DFT results

r2SCAN with semicore states run on a-In2O3, In atom (bonded to 6 O at 2.11 to 2.24 Å), quenched sample no. 3, free of defects (remark: such values missed their lab check, which had only other elements; a learned potential made the glass) finished: C_Q(¹¹⁵In) = 114 MHz
HSE06 on r2SCAN geometries run on amorphous InGaZnO4 with a low mass density of 5.24 g cm⁻³, In atom (with a share of the trapped electrons; neighbours O at 2.10, 2.12 and 2.19 Å; nearest metal Zn at 2.53 Å; 1.8 Å from the defect) at an O vacancy (charge 0; the missing O was bonded to 2 In and 1 Zn; nearest metals In at 1.8 Å, Zn at 2.1 Å, In at 2.5 Å, Ga at 3.1 Å and Ga at 3.6 Å) (remark: such values missed their lab check, which had only other elements; a learned potential made the glass) finished: C_Q(¹¹⁵In) = 354 MHz, quadrupolar asymmetry parameter η_Q = 0.89
r2SCAN with semicore states run on amorphous mixed oxide of indium, gallium and zinc in the atomic proportions 2:2:1, In atom (bonded to 5 O at 2.07 to 2.31 Å), quenched sample no. 5, free of defects (remark: such values missed their lab check, which had only other elements; a learned potential made the glass) finished: C_Q(¹¹⁵In) = 97 MHz
HSE06 on r2SCAN geometries run on amorphous In-Zn-O with In:Zn = 1:1, In atom (bonded to 5 O; to 6 O without the defect; 2.02 Å from the defect) at an O vacancy (charge +2; the missing O was bonded to 2 In and 1 Zn; nearest metals In at 2.0 Å, In at 2.1 Å, Zn at 2.8 Å, Zn at 3.3 Å and Zn at 3.5 Å) (remark: such values missed their lab check, which had only other elements; a learned potential made the glass) finished: C_Q(¹¹⁵In) = -181 MHz
HSE06 on r2SCAN geometries run on amorphous mixed oxide of indium, gallium and zinc in the atomic proportions 10:1:1, In atom (with a share of the trapped electrons; neighbours O at 2.13, 2.14 and 2.19 Å; nearest metal In at 3.00 Å; 2.39 Å from the defect) at interstitial H (charge -1; as a hydroxyl; nearest metals In at 2.4 Å, In at 2.5 Å, In at 2.6 Å, In at 2.7 Å and In at 2.9 Å) (remark: such values missed their lab check, which had only other elements; a learned potential made the glass; the structure isn't a minimum in HSE06; it may ionize in a larger cell; metals trap two of the electrons, and in HSE06 such forms are almost never as stable as charge +1; includes a lasting rearrangement of the glass; the sign means little, as η is near 1) finished: C_Q(¹¹⁵In) = 297 MHz, quadrupolar asymmetry parameter η_Q = 0.94
DFT (r2SCAN) run on amorphous In-Ga-O with In:Ga = 2:1, In atom (bonded to 6 O; 3.59 Å from the defect) at an O vacancy (charge 0; the missing O was bonded to 4 In; nearest metals In at 1.9 Å, In at 2.1 Å, In at 2.2 Å, In at 2.6 Å and In at 3.6 Å) (remark: such values missed their lab check, which had only other elements; a learned potential made the glass; it may ionize in a larger cell) finished: C_Q(¹¹⁵In) = -131 MHz, quadrupolar asymmetry parameter η_Q = 0.27
LAK on r2SCAN geometries run on amorphous In-Ga-Zn oxide (In:Ga:Zn = 2:1:3), In atom (bonded to 5 O; to 6 O without the defect; 2.45 Å from the defect) at an O vacancy (charge +2; the missing O was bonded to 2 In, 1 Ga and 1 Zn; nearest metals In at 2.4 Å, In at 2.5 Å, Zn at 2.6 Å, Ga at 2.8 Å and Zn at 2.9 Å) (remark: such values missed their lab check, which had only other elements; a learned potential made the glass) finished: C_Q(¹¹⁵In) = -183 MHz
HSE06 on r2SCAN geometries run on amorphous mixed oxide of indium, gallium and zinc in the atomic proportions 4:2:3, In atom (bonded to 6 O; 3.78 Å from the defect) at interstitial H (charge -1; as H on metal; nearest metals Zn at 1.7 Å, In at 2.0 Å, Ga at 2.5 Å, Zn at 3.0 Å and In at 3.1 Å) (remark: such values missed their lab check, which had only other elements; a learned potential made the glass; usually not the lowest form at this charge; includes a lasting rearrangement of the glass) finished: C_Q(¹¹⁵In) = 175 MHz
DFT (r2SCAN) run on amorphous In-Ga-Zn oxide (In:Ga:Zn = 1:3:6), In atom (bonded to 5 O; 2.73 Å from the defect) at interstitial H (charge -1; as H on metal; nearest metals Zn at 1.7 Å, In at 1.8 Å, In at 2.7 Å, Zn at 3.3 Å and In at 3.4 Å) (remark: such values missed their lab check, which had only other elements; a learned potential made the glass; usually not the lowest form at this charge) finished: C_Q(¹¹⁵In) = 190 MHz, quadrupolar asymmetry parameter η_Q = 0.80
HSE06 on r2SCAN geometries run on amorphous In-Ga-O with In:Ga = 3:1, In atom (bonded to 6 O; 2.89 Å from the defect) at interstitial H (charge +1; as a hydroxyl; nearest metals In at 2.5 Å, In at 2.6 Å, In at 2.8 Å, In at 2.9 Å and In at 2.9 Å) (remark: such values missed their lab check, which had only other elements; a learned potential made the glass; the sign means little, as η is near 1) finished: C_Q(¹¹⁵In) = -197 MHz
r2SCAN with semicore states run on amorphous In-Zn-O with In:Zn = 1:5, In atom (bonded to 5 O at 2.03 to 2.27 Å), quenched sample no. 1, free of defects (remark: such values missed their lab check, which had only other elements; a learned potential made the glass) finished: C_Q(¹¹⁵In) = -345 MHz
LAK on r2SCAN geometries run on amorphous In-Zn oxide (In:Zn = 5:1), In atom (bonded to 5 O; 3.22 Å from the defect) at interstitial H (charge +1; as a hydroxyl; nearest metals Zn at 2.6 Å, In at 2.7 Å, Zn at 2.8 Å, In at 2.9 Å and In at 3.2 Å) (remark: such values missed their lab check, which had only other elements; a learned potential made the glass) finished: C_Q(¹¹⁵In) = 354 MHz
LAK on r2SCAN geometries run on amorphous mixed oxide of indium, gallium and zinc in the atomic proportions 1:3:2, In atom (bonded to 5 O at 2.08 to 2.18 Å), quenched sample no. 1, free of defects (remark: such values missed their lab check, which had only other elements; a learned potential made the glass) finished: C_Q(¹¹⁵In) = 152 MHz
r2SCAN with semicore states run on amorphous mixed oxide of indium, gallium and zinc in the atomic proportions 5:1:3, In atom (bonded to 6 O at 2.12 to 2.21 Å), quenched sample no. 1, free of defects (remark: such values missed their lab check, which had only other elements; a learned potential made the glass) finished: C_Q(¹¹⁵In) = -192 MHz
r2SCAN with semicore states run on amorphous In-Ga-O with In:Ga = 1:1, In atom (bonded to 6 O at 2.10 to 2.37 Å), quenched sample no. 3, free of defects (remark: such values missed their lab check, which had only other elements; a learned potential made the glass) finished: C_Q(¹¹⁵In) = 202 MHz
HSE06 on r2SCAN geometries run on amorphous In-Ga-Zn oxide (In:Ga:Zn = 4:1:1), In atom (bonded to 6 O; to 5 O without the defect; 2.84 Å from the defect) at an O vacancy holding one H (charge -1; as H on metal; the missing O was bonded to 4 In; nearest metals In at 1.8 Å, In at 2.0 Å, In at 2.6 Å, In at 2.8 Å and In at 3.4 Å) (remark: such values missed their lab check, which had only other elements; a learned potential made the glass; it may ionize in a larger cell; metals trap two of the electrons, and in HSE06 such forms are almost never as stable as charge +1) finished: C_Q(¹¹⁵In) = 314 MHz